Calculated properties

Fe$_{4}$CoAl$_{5}$ (No. 123), Co-site Au, on 1 of 4 sublattice sites by BEEF-vdW (remark: doubtful) -> cell spin magnetic moment 9.09 μ_B
Cs$_{3}$Cl$_{2}$Br (No. 164), Cl-site O, on 1 of 8 sublattice sites by r2SCAN+D3(BJ) -> cell spin magnetic moment 1 μ_B, highest spin moment of any atom 0.748 μ_B
Ga$_{7}$AlSe$_{5}$S$_{3}$ (No. 156), Ga-site Ge (site 4 of 7), on 1 of 21 sublattice sites by r2SCAN+D3(BJ) (remark: doubtful) -> cell spin magnetic moment 0.250 μ_B, highest spin moment of any atom 0.051 μ_B
CuCrO2 (C2/m), neutral Cu-on-Cr antisite, 32-atom cell by r2SCAN-L -> cell spin magnetic moment 3 μ_B, highest spin moment of any atom 2.692 μ_B
Rb$_{2}$Mn$_{3}$S$_{4}$ (No. 72), neutral S vacancy, 36 atoms/cell by r2SCAN+rVV10 (remark: not the ground state) -> cell spin magnetic moment 60 μ_B, highest spin moment of any atom 4.475 μ_B
CaB$_{2}$GeO$_{6}$ (No. 148), Ge-site Bi, on 1 of 4 sublattice sites by DFT-PBEsol -> cell spin magnetic moment 1 μ_B, highest spin moment of any atom 0.155 μ_B
half-Heusler TiPtGe (No. 216), Pt-site Zr, on 1 of 8 sublattice sites by MS0 -> cell spin magnetic moment 4 μ_B, highest spin moment of any atom 0.683 μ_B
BaGaBO3F2 (P63/m), Cd substituting for Ga, 1 in 6 by vdW-DF-C09 -> cell spin magnetic moment 1 μ_B, highest spin moment of any atom 0.171 μ_B